Calculated properties

| formula | space group | system | method | remark | result |
|---|---|---|---|---|---|
| reaction Ni(PF3)4* → Ni(PF3)3* + PF3* on Ni/Si-terminated NiSi(111) precovered with 1.9 PF3 per nm² | - | 1.54 nm² surface supercell | harmonic transition-state theory on RPBE//rev-vdW-DF2 | may be too fast, as any rise to the separated fragments isn't counted | decadic logarithm of the reactive sticking coefficient at 300 °C in the absence of blocking by the layer -26.8 |
| NH2/NH-terminated β-Si3N4(0001) with 6.0 NH2 nm⁻² and 6.0 NH nm⁻² | - | N atom (in a molecule with no bond to the surface; bonded to 2 C and Si; accepting an H bond from N; one of 3 alike) of intact adsorbed SiH(NMe2)3, 0.67 nm⁻² coverage | HSE06 ΔSCF on r²SCAN+rVV10 geometries | not checked against measurements | shift in nitrogen 1s binding energy from that of nitrogen bonded to 2 C and Si in tris(dimethylamino)silane vapour -0.58 eV |
| reactant complex of the gas-phase protolysis Nb((CH3)3CN)(N(CH3)2)3 + H2O2 → Nb((CH3)3CN)(N(CH3)2)2(OOH) + HN(CH3)2 | - | singlet state | ωB97X-D3(BJ) | - | entropy with respect to the infinitely separated reactants (298 K, 1 bar) -154.2 J/(mol K); total Hirshfeld charge of the reactant 1 fragment 0.12 e |
| bare Rh(111) | - | band of the rock of CH3 bonded to In (the 2nd highest in wavenumber of 3 such; one mode per cell) at the reacting site after the step InMe3 → InMe2* + Me*, 1.0 nm² cell | r²SCAN+rVV10 | such values missed their lab check in r2SCAN+rVV10; the product may have lower forms | band position (harmonic approximation) 664 1/cm; vibrational wavenumber in the harmonic approximation with hydrogen exchanged for deuterium 500 1/cm |
| bare (100) facet of NiO | - | etch step SOCl2(g) → Cl (on 1 Ni) + SOCl (on 2 Ni and 1 O), with the surface's Ni-O parted (SOCl2 breaking its S-Cl bond), surface unit cell of 1.38 nm² | HSE06-D3(BJ)//r²SCAN+rVV10 | not checked against measurements; no Hubbard U; the path starts from an adduct; the saddle covers only a later part of the step; the saddle may be that of another motion | barrier height measured from the initial state of the reaction path 0.76 eV; saddle-point energy relative to the separated reactants -1.26 eV |
| clean Cu(100) | - | ordered monolayer of the carboxylic acid C7HF5O2 (R-COOH → RCOO* + ½ H2, R = pentafluorophenyl) | BEEF-vdW on rev-vdW-DF2 geometries | this kind of calculation missed its lab check | coverage Γ of lowest E per molecule (tested at 2.63, 3.16 and 3.94) 3.94 molecules/nm² |
| one extra H2O molecule (intact or dissociated into two OH groups) in amorphous In-Ga-Zn-O (In:Ga:Zn = 1:2:1) | - | at a site beside a void where it rests at charge 0 as two hydroxyls, with O bonded to Ga at 1.96 Å, Ga at 1.98 Å, and O bonded to In at 2.22 Å, In at 2.27 Å, In at 2.28 Å | HISS | a learned potential made the glass; not checked against measurements, and a related check on crystals missed; one site in one model; includes a lasting rearrangement of the glass | energy of the dissociated state (two OH groups) relative to the molecular state -0.99 eV |
| gaseous Mg(EtCp) | - | name: (ethylcyclopentadienyl)magnesium | binary-encounter-Bethe (BEB) theory on G0W0 levels//ωB97X-D3(BJ) | not checked against measurements | total electron-impact ionization cross section at 50 eV 20.8 Å²; total electron-impact ionization cross section at 70 eV 21.3 Å²; total electron-impact ionization cross section at 100 eV 20.2 Å²; total electron-impact ionization cross section at 200 eV 15.5 Å²; total electron-impact ionization cross section at 500 eV 8.87 Å²; total electron-impact ionization cross section at 1000 eV 5.32 Å² |
| 3C-gallium phosphide | - | copper at the gallium position, charge -1, spin 1/2, about C1 symmetry, nucleus: Ga with 4 P at 2.36 to 2.38 Å, 3.75 Å from the atom with the most spin, mean of 2 alike | PBEsol on HSE06 geometries | the isotropic part lacks core polarization | ⁶⁹Ga isotropic hyperfine coupling 24.9 MHz; Ga-69 dipolar hyperfine constant A_dip (A∥ = A_iso + 2A_dip) 5.66 MHz |
| an interstitial N2 molecule in amorphous InGaZnO4 (cooled at 3 K/ps) | - | - | HSE06 (relaxed in HSE06) | a learned potential made the glass; not checked against measurements; a lower hop is often missed; one hop doesn't show how mobile it is | scatter (one standard deviation) among sites beside voids of the barrier for the easiest single jump of N2 to another position in charge state 0 0.68 eV |
| WO2Cl2* → WO2Cl* + Cl* on H-precovered, Si-terminated tetragonal WSi2(112) (7.2 H/nm²) | - | 1.24 nm² surface supercell | harmonic transition-state theory on RPBE//rev-vdW-DF2 | the saddle has no imaginary mode on a rigid slab; the layer rearranges into a higher form than its reference, and a lower one may exist; may be too fast, as any rise to the separated fragments isn't counted | decadic logarithm of the reactive sticking coefficient at 300 °C in the absence of blocking by the layer -1.5 |
| gaseous SiMe3(hfac) | - | name: (hexafluoroacetylacetonato)trimethylsilane | G0W0@ωB97X-D3(BJ)//ωB97X-D3(BJ) | - | binding energy of occupied level 7 counted down from the HOMO, degenerate levels counted once 14.2 eV; binding energy of occupied level 8 counted down from the HOMO, degenerate levels counted once 14.3 eV; binding energy of occupied level 9 counted down from the HOMO, degenerate levels counted once 14.6 eV; binding energy of occupied level 10 counted down from the HOMO, degenerate levels counted once 14.9 eV; binding energy of occupied level 11 counted down from the HOMO, degenerate levels counted once 15.1 eV; binding energy of occupied level 12 counted down from the HOMO, degenerate levels counted once 15.4 eV |
| monoclinic gallium oxide | - | complex formed by carbon at the oxygen position and hydrogen at an interstitial site, 3-coordinate O site, mean O–Ga bond length 1.91 Å, spin-only moments 0 μB (charge +1) and 1 μB (charge 0), charge +1 in a higher-lying local minimum | DD-r²SCAN | a lower electronic state was found; one charge is never the lowest (negative U); such values missed their lab check | vertical absorption energy for exciting an electron from the defect at charge 0 to the conduction band 4.91 eV |
| the product complex of the gas-phase ligand exchange YCp3 + AlCl3 → YCp2Cl + AlCpCl2 | - | singlet | ωB97X-D3(BJ) | - | Y-C bond length (bond that breaks during the reaction) 4.95 angstrom; Mayer bond order (MBO) of the Y–C bond cleaved during the reaction 0.00; Al-Cl bond length (bond that breaks during the reaction) 2.30 angstrom; Mayer bond order (MBO) of the Al–Cl bond cleaved during the reaction 0.64; d(Y–Cl) for the bond formed by the reaction 2.67 angstrom; Y-Cl Mayer bond order (bond formed by the reaction) 0.50 |
| amorphous In-Ga-O with In:Ga = 2:1 | - | Ga atom (neighbours O at 1.90, 1.95, 1.97, 2.00, 2.14 and 2.22 Å; nearest metal Ga at 2.89 Å; 2.63 Å from the defect) at interstitial H (charge +1; as a hydroxyl; nearest metals In at 2.6 Å, Ga at 2.6 Å, In at 2.7 Å, In at 2.8 Å and In at 3.5 Å) | r²SCAN ΔSCF | not checked against measurements; a learned potential made the glass; without the cell's charged background, about 0.2 eV higher per unit of positive charge | gallium 2p core-level binding energy minus its mean value in the film without defects 0.19 eV |
| a single Pt adatom on Ir(111) under 3% of biaxial tension | - | - | RPBE | the same calculation in r2SCAN+rVV10 missed its lab check on metal adatoms | adsorption energy relative to the free atom (negative = bound) -4.399 eV |
| tetragonal strontium titanate | #140 | osmium at the titanium position, charge +2, spin 1, about C1 symmetry, nucleus: O with 1 Os at 1.87 Å, 1 Ti at 2.15 Å and 2 Sr at 2.72 to 2.73 Å, 1.87 Å from the atom with the most spin, mean of 2 alike | r²SCAN on HSE06 geometries | some of the distortion may be the host's own; in a test radical the isotropic part was over 25% off the all-electron value | isotropic part of the ¹⁷O hyperfine tensor -5.78 MHz; anisotropic ¹⁷O hyperfine coupling constant b (A∥ = a + 2b) -9.02 MHz |
| glassy SnO2 | - | reaction Sn-O + H2 → Sn-H + H-O of one molecule with one Sn-O bond, for one 2.03 Å Sn–O linkage taken as typical, its attacked Sn having 6 bonds to O and its outgoing O bridging 3 Sn at 107° and 127° to the linkage, computed at the transition state | r²SCAN+rVV10 | a learned potential made the glass; reducing the cations instead may be far more favourable; the attacked bond doesn't fully break | attacked-Sn Bader charge 2.48 e; net atomic charge of the leaving O from Bader analysis -1.25 e; Bader charge on the attacking H atom of the molecule -0.36 e; net Bader charge on the transferring H 0.42 e |
| [V(NO3)(H2O)5]2+ (solvent: water) | - | capped trigonal prismatic, triplet, ligand bound by 2 O; ligand, in any protonation state: nitrate | B3LYP-D4/C-PCM with no outer waters | - | O-H bond distance (most positive H) 0.973 angstrom; vibrational ZPE 375.2 kJ mol⁻¹; coordination number of the V center 7 |
| gaseous WBr6 | - | name: tungsten hexabromide | G0W0@ωB97X-D3(BJ)//ωB97X-D3(BJ) | not checked against measurements | binding energy of occupied level 1 counted down from the HOMO, degenerate levels counted once 9.9 eV; binding energy of occupied level 2 counted down from the HOMO, degenerate levels counted once 10.5 eV; binding energy of occupied level 3 counted down from the HOMO, degenerate levels counted once 10.7 eV; binding energy of occupied level 4 counted down from the HOMO, degenerate levels counted once 12.5 eV; binding energy of occupied level 5 counted down from the HOMO, degenerate levels counted once 13.2 eV; binding energy of occupied level 6 counted down from the HOMO, degenerate levels counted once 13.9 eV |
| gas-phase abstraction SiH(N(CH3)2)3 + OH → SiH(N(CH2)(CH3))(N(CH3)2)2 + H2O | - | - | ωB97X-D3(BJ) | - | length of the new oxygen–hydrogen bond in the second reaction product 0.96 angstrom; Mayer bond order of the second product's new oxygen–hydrogen bond 1.00; charge on the oxygen centre in the second product by Hirshfeld partitioning -0.33 e |
| α-cristobalite SiO2(101) with 4.9 single silanols per nm² | - | surface O atom (bonded to H and Si, and to Al of the adsorbate; 0.1 Å below the adsorbate-free surface's top heavy atom) beside the adsorbed product of the step O-H* + O-AlCl2* → (O)2AlCl* + HCl (earlier: AlCl3 monomer binds at O-H and loses Cl as HCl), coverage 0.61 per nm² | r²SCAN+rVV10 | the product may have lower forms | bonded O–H distance 0.97 angstrom; bonded O–Si distance 1.69 angstrom; length of the O-Al bond to the adsorbed species 1.93 angstrom |
| non-crystalline Ta2O5 carrying 4.7 OH per nm² of surface | - | Al atom (in AlCl; bonded to Cl, and to 3 O of the surface) of the adsorbed product of the step O-H* + O-AlMeCl* → (O)2AlCl* + CH4 (earlier: AlMe2Cl monomer binds at O-H and loses Me as CH4), 0.79 nm⁻² coverage | PBEsol ΔSCF on r²SCAN+rVV10 geometries | its lab check passed, but had no case like this; one small patch, and a learned potential made the glass; the surface is metastable, as it has a lower form; its calibration, in a metal, may not carry over; the product may have lower forms | Al 2p3/2 core-level binding energy (CLBE, from the surface's pre-adsorption vacuum level, aligned to one measured peak) 79.02 eV |
| corundum (alumina) | - | selenium at the oxygen position, q = +1, S = 1/2, approximately C2 symmetry | hybrid DFT (HSE06) | this charge is never the stable one | total net spin on aluminum atoms 0.05 electrons; total net spin on oxygen atoms 0.34 electrons; total net spin on selenium atoms 0.61 electrons |
| ZrSSe-GaSe heterobilayer in AbbA BcA stacking with ZrSSe uppermost, its Se atoms at the interface, Zr in the middle and S outermost | - | site order bottom to top, uppercase = anion, coherently strained layers | optB86b-vdW | not checked against measurements | VBM relative to the vacuum level above -5.899 eV; CBM energy referenced to the top-surface vacuum level -5.277 eV |
| gas-phase dissociative electron attachment e⁻ + Zr(OMe)4(OMe2) → Zr(OMe)3(OMe2)⁻ (as loosely held pieces) + OCH3 | - | - | B2GP-PLYP-D3(BJ)//ωB97X-D3(BJ) | not checked against measurements | thermochemical threshold E_th(0 K) 4.91 eV |
| Ta2N | P-3m1 | free-standing 2.94 nm thick (0001) film, 18 atomic layers, both faces Ta-terminated and cut 1.26 Å above the next N layer, 300 K, current along [11-20] | PBEsol + non-self-consistent spin-orbit coupling on rescaled r²SCAN geometries | not checked against measurements | ballistic-limit G/W (chemical potential shift Δμ = -0.2 eV) 22.9 G₀/nm; ballistic-limit G/W (chemical potential shift Δμ = -0.1 eV) 20.2 G₀/nm; ballistic-limit G/W (chemical potential shift Δμ = +0.1 eV) 20.9 G₀/nm; ballistic-limit G/W (chemical potential shift Δμ = +0.2 eV) 21.4 G₀/nm |
| baddeleyite-type hafnium oxide | - | complex formed by titanium at the hafnium position and interstitial oxygen, q = -1, S = 1/2, approximately C1 symmetry | PBEsol on HSE06 geometries | this charge is never the stable one | total net spin on hafnium atoms -0.02 electrons; total net spin on oxygen atoms 1.02 electrons; total net spin on titanium atoms 0.00 electrons |
| amorphous In-Ga-O with In:Ga = 1:2 | - | O atom (of a hydroxyl; neighbours Ga at 2.08 Å (which has 5 O), Ga at 2.13 Å (5 O), In at 2.20 Å (6 O); H at 1.000 Å; 1.0 Å from the defect) at interstitial H (charge +1; as a hydroxyl; nearest metals In at 2.5 Å, In at 2.5 Å, In at 2.7 Å, Ga at 2.7 Å and Ga at 2.7 Å) | LAK with a full core hole on r²SCAN geometries | such values missed their lab check; a learned potential made the glass | ΔE_onset (O K-edge XAS, relative to the same atom without the defect) 1.65 eV; E_centroid(with defect) − E_centroid(without defect) for the same atom's O K-edge absorption 0.80 eV |
| alpha-quartz germanium dioxide | - | germanium–oxygen divacancy, charge +1, spin 1/2, about C1 symmetry, nucleus: O with 2 Ge at 1.74 to 1.75 Å, 2.87 Å from the atom with the most spin | r²SCAN on HSE06 geometries | - | electric quadrupole interaction constant eQV_zz/h of O-17 -7.27 MHz; net spin within the atom's Voronoi cell 0.019 electrons |
| amorphous Ga-Zn oxide (Ga:Zn = 5:1) | - | Ga atom (bonded to 5 O; 3.66 Å from the defect) at an O vacancy (charge 0; the missing O was bonded to 3 Ga; nearest metals Ga at 1.5 Å, Ga at 1.6 Å, Ga at 2.1 Å, Ga at 3.6 Å and Ga at 3.7 Å) | DFT (r2SCAN) | such values missed their lab check; a learned potential made the glass | NQCC C_Q for Ga-71 12.9 MHz; quadrupolar asymmetry parameter η_Q 0.80 |
| the reaction Co(acac)3* → Co(CH3C(O)CC(CH3)O)(acac)2* + H* on Co/Si-terminated CoSi2(110) | - | acac: acetylacetonate | harmonic transition-state theory on RPBE//rev-vdW-DF2 | the reactant is unbound in this method, so this means little | log10(k_1/s⁻¹), forward step, T = 200 °C 4.2; log10(k_1/s⁻¹), forward step, T = 300 °C 5.8; log10(k_1/s⁻¹), forward step, T = 400 °C 6.9 |